Computed values

Q: What does DD-r²SCAN + one-dimensional multiphonon theory with HSE06 coupling give for Ba on Hf's site next to Ta on Hf's site in monoclinic HfO2 (P21/c) (net spin 0 μB at charge +1 and 1 μB at charge 0) (remark: one charge is never the lowest (negative U); the host also self-traps holes; from an extrapolated curve; such values missed their lab check badly, and real capture can be far faster)?
A: The direct non-radiative multiphonon capture cross-section for holes at 300 K, defect initially in charge state 0 is 4e-17 cm².

Q: What does HSE06 + one-dimensional multiphonon theory give for the V(N)–S(N) center in gallium nitride (spin state with total moment 0 μB for defect charge +2 and 1 μB for defect charge +1) (remark: the pair isn't bound at some charges; from an extrapolated curve; such values missed their lab check badly, and real capture can be far faster)?
A: The direct nonradiative multiphonon electron capture cross section at T = 300 K, initial charge state +2 is 6.6e-14 cm², the direct nonradiative multiphonon electron capture cross section at T = 150 K, initial charge state +2 is 1.4e-13 cm², the direct nonradiative multiphonon electron capture cross section at T = 450 K, initial charge state +2 is 4.1e-14 cm², the electron trapping coefficient at 300 K via direct multiphonon emission, trap charge state +2 prior to capture is 1.7e-06 cm³/s and the activation energy of the electron capture cross-section near 300 K, charge state +2 is -0.03 eV.